Task: estimate the r²SCAN with spin–orbit coupling result for Cu2Y2O2TeSe (space group P4mm).
Answer: undoped conductivity over relaxation time (900 K) 0.00086 ×10¹⁸ per Ω m s